Simulation summary

[HSE06 + spin-orbit coupling] AgMgF₃ in R-3c, no. 167, electrons in the conduction band: Seebeck coefficient at 300 K and a carrier concentration of 1e+18 cm⁻³ = -403 uV/K, Seebeck coefficient at 300 K and a carrier concentration of 1e+19 cm⁻³ = -212 uV/K, Seebeck coefficient at 300 K and a carrier concentration of 1e+20 cm⁻³ = -67 uV/K
[r2SCAN + spin-orbit coupling] Pd₂OF₂ in I4₁/amd, no. 141, holes (remark: The undoped crystal's own electrons and holes change the coefficient by 10 μV/K or more up to 10¹⁹ per cm³ at 900 K, and the second set's often at heavier doping and lower temperature too. Those values, of which some even have their sign reversed, hang on the gap, and on giving electrons and holes the same relaxation time. r2SCAN usually makes a gap too narrow. HSE06 gives these bands a gap of 2.87 eV; The holes are so heavy that they may hop rather than move in bands, which the calculation assumes): Seebeck coefficient at 300 K and a carrier concentration of 1e+18 cm⁻³ = 814 uV/K, Seebeck coefficient at 300 K and a carrier concentration of 1e+19 cm⁻³ = 615 uV/K, Seebeck coefficient at 300 K and a carrier concentration of 1e+20 cm⁻³ = 418 uV/K, Seebeck coefficient at 300 K and a carrier concentration of 1e+21 cm⁻³ = 228 uV/K
[r2SCAN + spin-orbit coupling] Mg₃In₂S₆ in R3, no. 146, electrons in the conduction band: Seebeck coefficient at 300 K and a carrier concentration of 1e+18 cm⁻³ = -335 uV/K, Seebeck coefficient at 300 K and a carrier concentration of 1e+19 cm⁻³ = -154 uV/K, Seebeck coefficient at 300 K and a carrier concentration of 1e+20 cm⁻³ = -43 uV/K
[r2SCAN + spin-orbit coupling] Ag₃BiS₃ in R3c, no. 161, holes (remark: The undoped crystal's own electrons and holes change the coefficient by 10 μV/K or more up to 10¹⁸ per cm³ at 900 K, and the second set's often at heavier doping and lower temperature too. Those values hang on the gap, and on giving electrons and holes the same relaxation time. r2SCAN usually makes a gap too narrow. HSE06 gives these bands a gap of 1.28 eV): Seebeck coefficient at 300 K and a carrier concentration of 1e+18 cm⁻³ = 410 uV/K, Seebeck coefficient at 300 K and a carrier concentration of 1e+19 cm⁻³ = 219 uV/K, Seebeck coefficient at 300 K and a carrier concentration of 1e+20 cm⁻³ = 73 uV/K
[r2SCAN + spin-orbit coupling] MgHgSn₂P₄ in I-4, no. 82, holes (remark: The undoped crystal's own electrons and holes change the coefficient by 10 μV/K or more up to 10¹⁸ per cm³ at 900 K, and the second set's often at heavier doping and lower temperature too. Those values hang on the gap, and on giving electrons and holes the same relaxation time. r2SCAN usually makes a gap too narrow. HSE06 gives these bands a gap of 1.33 eV): Seebeck coefficient at 300 K and a carrier concentration of 1e+18 cm⁻³ = 540 uV/K, Seebeck coefficient at 300 K and a carrier concentration of 1e+19 cm⁻³ = 345 uV/K, Seebeck coefficient at 300 K and a carrier concentration of 1e+20 cm⁻³ = 173 uV/K, Seebeck coefficient at 300 K and a carrier concentration of 1e+21 cm⁻³ = 56 uV/K
[r2SCAN + spin-orbit coupling] Sr₈CaP₆ in R-3, no. 148, holes (remark: The undoped crystal's own electrons and holes change the coefficient by 10 μV/K or more up to 10¹⁸ per cm³ at 900 K, and the second set's often at heavier doping and lower temperature too. Those values hang on the gap, and on giving electrons and holes the same relaxation time. r2SCAN usually makes a gap too narrow. HSE06 gives these bands a gap of 1.23 eV): Seebeck coefficient at 300 K and a carrier concentration of 1e+18 cm⁻³ = 455 uV/K, Seebeck coefficient at 300 K and a carrier concentration of 1e+19 cm⁻³ = 262 uV/K, Seebeck coefficient at 300 K and a carrier concentration of 1e+20 cm⁻³ = 101 uV/K, Seebeck coefficient at 300 K and a carrier concentration of 1e+21 cm⁻³ = 24 uV/K
[r2SCAN + spin-orbit coupling] yttrium oxyfluoride in Pnma, no. 62, electrons in the conduction band: Seebeck coefficient at 300 K and a carrier concentration of 1e+18 cm⁻³ = -421 uV/K, Seebeck coefficient at 300 K and a carrier concentration of 1e+19 cm⁻³ = -230 uV/K, Seebeck coefficient at 300 K and a carrier concentration of 1e+20 cm⁻³ = -91 uV/K, Seebeck coefficient at 300 K and a carrier concentration of 1e+21 cm⁻³ = -96 uV/K
[r2SCAN + spin-orbit coupling] CuGaTeSe in I2₁2₁2₁, no. 24, holes (remark: The undoped crystal's own electrons and holes change the coefficient by 10 μV/K or more up to 10¹⁸ per cm³ at 600 K and up to 10¹⁹ at 900 K, and the second set's often at heavier doping and lower temperature too. Those values, of which some even have their sign reversed, hang on the gap, and on giving electrons and holes the same relaxation time. r2SCAN usually makes a gap too narrow. HSE06 gives these bands a gap of 1.09 eV): Seebeck coefficient at 300 K and a carrier concentration of 1e+18 cm⁻³ = 458 uV/K, Seebeck coefficient at 300 K and a carrier concentration of 1e+19 cm⁻³ = 269 uV/K, Seebeck coefficient at 300 K and a carrier concentration of 1e+20 cm⁻³ = 114 uV/K, Seebeck coefficient at 300 K and a carrier concentration of 1e+21 cm⁻³ = 48 uV/K